DFT results

Mg4NiPt3 (I4/mmm)
functional: r²SCAN
formation energy: -0.70 eV/atom

K4(Se2)(SeH)2 (C2/m)
functional: r2SCAN+rVV10
formation energy: -0.90 eV/atom

BiAlO3 (P21/c)
functional: r²SCAN
formation energy: -2.21 eV/atom

C15H14N2O (P2_1)
functional: r2SCAN+rVV10
formation energy: -0.10 eV/atom

IrPtZnGa (Pmmm)
functional: r²SCAN
formation energy: -0.50 eV/atom

Mn(HSO4)2·H2O (P21/c)
functional: r2SCAN+U+rVV10
formation energy: -1.47 eV/atom

Ba2CaPt4Sn3 (P-4m2)
functional: r²SCAN
formation energy: -0.89 eV/atom

KAlBr4 (Pnna)
functional: r2SCAN+rVV10
formation energy: -1.57 eV/atom